First-principles data

## the reaction CH2C(O)O* → CH2CO* + O* on Pt(111)
RPBE//rev-vdW-DF2 results
activation barrier from the adsorbed reactant: 0.96 eV

## Si₄O₅N₂/Si(001), interstitial H (charge 0; spin moment 1 μB; 0.4 Å into the Si from the interface; nearest its centre are H at 0.0 Å, Si at 1.5 Å and Si at 2.2 Å) in a stack
PBEsol on HSE06 geometries results
remark: atoms' shifts narrowly missed their lab check; one small model of the interface
initial-state Si 2p binding-energy shift caused by the defect (one atom 1.5 Å from the defect's centre): -0.33 eV
initial-state Si 2p binding-energy shift caused by the defect (one atom 2.2 Å from the defect's centre): -0.11 eV
initial-state O 1s binding-energy shift caused by the defect (mean over 2 atoms 2.5 Å from the defect's centre): -0.01 eV
initial-state O 1s binding-energy shift caused by the defect (one atom 2.9 Å from the defect's centre): 0.05 eV
initial-state Si 2p binding-energy shift caused by the defect (one atom 3.0 Å from the defect's centre): 0.01 eV
initial-state O 1s binding-energy shift caused by the defect (one atom 3.0 Å from the defect's centre): 0.07 eV

## methylated amorphous SiO₂ as a model for SiOCH, with 2.8 Si–CH₃ nm⁻² and 1.4 OH nm⁻², dicarbonyl(cyclopentadienyl)(ethyl)ruthenium adsorbed on a full inhibitor layer of acetic acid (bound by AcOH + OH* → C2H3O2* + H2O; 0.7 per nm²), 1.45 nm² cell
transition-state theory on optB88-vdW//r²SCAN+rVV10 results
remark: not checked against measurements; one patch of a glass that a learned potential made; the slab may have a lower form; with estimated vibrations
log10 of the rate constant of molecular desorption in s⁻¹ (150 °C): 10.3
log10 of the rate constant of molecular desorption in s⁻¹ (250 °C): 11.8
log10 of the rate constant of molecular desorption in s⁻¹ (350 °C): 12.8

## bare monoclinic HfO2(001), ordered monolayer of the phosphonic acid C6H7O3P (R-PO(OH)2 → RPO3H* + H*, R = phenyl, H* on a surface anion), 3.79 molecules per nm², 2 per cell
BEEF-vdW on rev-vdW-DF2 geometries results
remark: not checked against measurements; includes a rearrangement of the surface
reaction energy per molecule (from the uncoated surface and the gas, negative if favourable): -2.73 eV

## cobalt at a Σ5 coincidence-site-lattice symmetric tilt boundary in fcc Rh, (210) plane and [001] tilt axis, substituting for Rh, 3.1 solute atoms per nm²
r²SCAN + Landauer transport results
remark: this method missed its lab check on pure metals' clean boundaries; what a magnetic solute adds depends strongly on the functional; may not be converged
specific resistance of one spin channel alone (spin up): 0.859 fΩ m²
specific resistance of one spin channel alone (spin down): 0.879 fΩ m²

## a-InGaZnO (In:Ga:Zn = 1:2:1), Ga atom (with a share of the trapped electrons; neighbours O at 1.90, 1.99, 2.00 and 2.20 Å; nearest metal Zn at 2.45 Å; 2.6 Å from the defect) at interstitial H (charge -1; as a hydroxyl; nearest metals Ga at 2.5 Å, Ga at 2.6 Å, Ga at 2.6 Å, Ga at 2.6 Å and In at 2.6 Å)
LAK on r²SCAN geometries results
remark: such values missed their lab check; a learned potential made the glass; metals trap two of the electrons, and in HSE06 such forms are almost never as stable as charge +1
quadrupole coupling C_Q of ⁷¹Ga: -23.6 MHz
field-gradient asymmetry η: 0.28

## Rh₂Si (rhodium silicide) (No. 62), 0.2 at.% excess Rh
r²SCAN + dilute-defect thermodynamics results
remark: this method missed its lab check on diffusion in compounds; a lower path may exist
effective activation energy at 300 °C of diffusion by the Si vacancy, formation plus migration (along c): 3.65 eV
effective activation energy at 300 °C of diffusion by the Rh antisite-vacancy pair, formation plus migration (along c): 3.24 eV
effective activation energy at 300 °C of diffusion by the divacancy, formation plus migration (along c): 3.58 eV

## an isolated pair of neutral Ga and Bi atoms, lowest electronic state found, head-on collision, by centre-of-mass energy
scalar-relativistic CCSD(T) results
remark: not checked against measurements
distance of closest approach (at 300 eV): 0.932 Å